First-principles data

PET-OMAD-S (machine-learned potential) run on Li₄Cl₃F (Pm-3m, No. 221) (remark: doubtful: the cell and its end members may not have kept one structure) finished: formation energy referenced to the Fm-3m phases of LiF and LiCl = 108.6 meV per atom
DFT-LDA run on Li2ClF (P4/mmm) (remark: doubtful: the cell and its end members may not have kept one structure) finished: formation energy referenced to the Fm-3m phases of LiF and LiCl = 186.4 meV per atom